Calculated properties

compound, system, functional, remark, result
"Si(110), with one H on each top Si atom, then modified (added HCl: 0.8 per nm²)", "recoil ejection of Cl from the surface, kick along the outward normal to the Cl atom, which has 1 Cl-Si bond to the surface and lies 0.85 Å below the highest atom, 1.25 nm² cell at 0 K", HSE06 on r²SCAN geometries, the same calculation in r2SCAN missed its lab check on differences between elements' cohesive energies, unrelaxed removal energy of neutral Cl (all atoms fixed) 4.12 eV
"hydroxylated α-Al2O3(0001), with 15.3 bridging OH per nm², then modified (added HF: 0.7 per nm²)", "recoil ejection of F from the surface, kick along the outward normal to the F atom, which has 2 F-Al bonds to the surface and lies 3.22 Å below the highest atom, 1.37 nm² cell at 0 K", r2SCAN meta-GGA, not checked against measurements, unrelaxed removal energy of neutral F (all atoms fixed) 7.75 eV
"fluorinated MgO(111), with 13.1 bridging F per nm²", "recoil ejection of O from the surface, kick along the outward normal to the O atom, which has 6 O-Mg bonds to the surface and lies 2.18 Å below the highest atom, 0.91 nm² cell at 0 K", r²SCAN+rVV10 on r²SCAN geometries, not checked against measurements, unrelaxed removal energy of neutral O (all atoms fixed) 10.36 eV
"initially bare TiN(100), then modified (added F: 8.4 per nm²)", "recoil ejection of TiF from the surface, kick along the outward normal to the group TiF as a whole, which has 5 Ti-N bonds to the surface and whose Ti lies 1.77 Å below the highest atom, 0.71 nm² cell at 0 K", PBEsol on r²SCAN geometries, not checked against measurements, energy cost of removing a neutral TiF group with both fragment and surface held rigid 9.14 eV
Cl/Ru(0001) at a coverage of 15.9 atoms/nm², "recoil ejection of Cl from the surface, kick along the outward normal to the Cl atom, which has 1 Cl-Ru bond to the surface and is outermost, 0.76 nm² cell at 0 K", RPBE on r²SCAN geometries, the same calculation in r2SCAN missed its lab check on differences between elements' cohesive energies, unrelaxed removal energy of neutral Cl (all atoms fixed) 2.51 eV
"bare NiSi(010), in the setting Pnma, whose b is the shortest axis", "recoil ejection of Ni from the surface, kick along the outward normal to the Ni atom, which has 3 Ni-Ni and 4 Ni-Si bonds to the surface and lies 0.03 Å below the highest atom, 1.13 nm² cell at 0 K", RPBE on r²SCAN geometries, not checked against measurements, unrelaxed removal energy of neutral Ni (all atoms fixed) 5.33 eV
"rearranged form of bare monoclinic HfO2(001), then modified (added HCl: 8.5 per nm²)", "recoil ejection of HCl from the surface, kick along the outward normal to the group HCl as a whole, which has no covalent bonds to the surface and whose Cl is outermost, 1.06 nm² cell at 0 K", PBEsol on r²SCAN geometries, not checked against measurements, energy cost of removing a neutral HCl group with both fragment and surface held rigid 0.15 eV
"non-crystalline SiO2 with OH, rearranged, then with added HF at an areal density of 0.7 nm⁻²", "recoil ejection of SiF(OH) from the surface, kick along the outward normal to the group SiF(OH) as a whole, which has 2 Si-O bonds to the surface and whose Si lies 2.58 Å below the highest atom, 1.45 nm² cell at 0 K", PBEsol on r²SCAN geometries, not checked against measurements; a learned potential made the glass, energy cost of removing a neutral SiF(OH) group with both fragment and surface held rigid 10.84 eV
pristine (110) facet of InP, "recoil ejection of In from the surface, kick along the outward normal to the In atom, which has 3 In-P bonds to the surface and lies 0.64 Å below the highest atom, 1.47 nm² cell at 0 K", HSE06 on r²SCAN geometries, not checked against measurements, unrelaxed removal energy of neutral In (all atoms fixed) 5.95 eV
"β-Si3N4(0001) with 6.0 NH2 and 6.0 NH per nm², then modified (added HF: 1.3 per nm²)", "recoil ejection of H from the surface, kick along the outward normal to the H atom and not to its ligands, which has 1 H-F bond to the surface or its ligands and lies 1.54 Å below the highest atom, 1.50 nm² cell at 0 K", r2SCAN meta-GGA, not checked against measurements, unrelaxed removal energy of neutral H (all atoms fixed) 5.42 eV
"monolayer of MoS2, then modified (S replaced by F: 2.9 per nm²)", "recoil ejection of Mo from the surface, kick along the outward normal to the Mo atom, which has 3 Mo-S and 3 Mo-F bonds to the surface and lies 1.51 Å below the highest atom, 1.40 nm² cell at 0 K", RPBE on r²SCAN geometries, not checked against measurements, unrelaxed removal energy of neutral Mo (all atoms fixed) 8.42 eV
H/Mo(110) at a coverage of 21.5 atoms/nm², "recoil ejection of H from the surface, kick along the outward normal to the H atom, which has 2 H-Mo bonds to the surface and is outermost, 0.84 nm² cell at 0 K", PBEsol on r²SCAN geometries, the same calculation in r2SCAN missed its lab check on differences between elements' cohesive energies, unrelaxed removal energy of neutral H (all atoms fixed) 2.79 eV
"fluorinated anatase TiO2(001), with 4.7 terminal F per nm²", "recoil ejection of O from the surface, kick along the outward normal to the O atom, which has 2 O-Ti bonds to the surface and lies 0.91 Å below the highest atom, 1.28 nm² cell at 0 K", r²SCAN+rVV10 on r²SCAN geometries, not checked against measurements, unrelaxed removal energy of neutral O (all atoms fixed) 8.94 eV
"4H-SiC(0001):H, one H per outermost Si atom", "recoil ejection of C from the surface, kick 25° from the outward normal at a random open azimuth to the C atom, which has 4 C-Si bonds to the surface and lies 2.10 Å below the highest atom, 0.98 nm² cell at 0 K", PBEsol on r²SCAN geometries, not checked against measurements, unrelaxed removal energy of neutral C (all atoms fixed) 13.35 eV
bare p(2×2) buckled-dimer (100) surface of germanium modified by adding 6.3 HF per square nanometer, "recoil ejection of GeF2 from the surface, kick along the outward normal to the group GeF2 as a whole, which has 2 Ge-Ge bonds to the surface and whose Ge lies 3.38 Å below the highest atom, 1.28 nm² cell at 0 K", RPBE on r²SCAN geometries, the same calculation in r2SCAN missed its lab check on differences between elements' cohesive energies, energy cost of removing a neutral GeF2 group with both fragment and surface held rigid 1.72 eV
"Pt(111), with a quarter layer of O in fcc hollows (2×2)", "recoil ejection of O from the surface, kick along the outward normal to the O atom, which has 3 O-Pt bonds to the surface and is outermost, 1.07 nm² cell at 0 K", r2SCAN meta-GGA, this method missed its lab check on differences between elements' cohesive energies, unrelaxed removal energy of neutral O (all atoms fixed) 4.28 eV